DFT results

Rb3TeF (Pm-3m), +1% biaxial strain in the (001) plane by LDA → energy difference ΔE with respect to the unstrained lattice 0.965 meV/atom, average in-plane stress (tensile positive) 0.545 GPa
gamma-iron disilicide, -0.5% biaxial strain in the (111) plane by MACE-MPA-0 (machine-learned potential) → energy difference ΔE with respect to the unstrained lattice 0.404 meV/atom, average in-plane stress (tensile positive) -0.980 GPa
L12 CrNi3, +2% uniaxial strain along [001] by SevenNet-l3i5 (machine-learned potential) → energy difference ΔE with respect to the unstrained lattice 2.120 meV/atom, uniaxial stress (tension positive) 3.106 GPa
Na3WO3F3 (R3), +2.4% uniaxial strain along [0001] by PBEsol → energy difference ΔE with respect to the unstrained lattice 1.272 meV/atom, uniaxial stress (tension positive) 1.280 GPa
Mg2SO (Cmmm), +3.6% shear strain between [010] and [100] by PBEsol → energy difference ΔE with respect to the unstrained lattice 0.827 meV/atom, shear stress τ 0.434 GPa
Mg2Cd3S4Se (Imm2), +0.75% biaxial strain in the (001) plane by r²SCAN → energy difference ΔE with respect to the unstrained lattice 0.420 meV/atom, average in-plane stress (tensile positive) 0.352 GPa
CsRbTeF6 (P3), -0.5% biaxial strain in the (0001) plane by r²SCAN+SOC → energy difference ΔE with respect to the unstrained lattice 0.125 meV/atom, average in-plane stress (tensile positive) -0.214 GPa
Na2SnTeO6 (R3), -2% uniaxial strain along [0001] by MACE-MPA-0 (machine-learned potential) → energy difference ΔE with respect to the unstrained lattice 1.441 meV/atom, uniaxial stress (tension positive) -1.720 GPa